Compound; Symmetry; Case; Theory; Result
CaHCl2; P-1; Se substituting for Cl (site 1 of 2), 1 in 20; ωB97X; "computed gap between filled and empty levels 6.916 eV; net spin moment of the cell 1 μB; largest spin moment on one atom 0.533 μB"
rock-salt cadmium selenide; -; Zr(Cd) defect, on 1 of 27 sublattice sites; vdW-DF2; computed gap between filled and empty levels 0.000 eV
AlIn5NP5; P1; O(N) defect, on 1 of 4 sublattice sites; PBEsol; computed gap between filled and empty levels 0.000 eV
V2MgP2O10; C2/m; -; HSEsol; "computed gap between filled and empty levels 3.551 eV; largest spin moment on one atom 0.773 μB"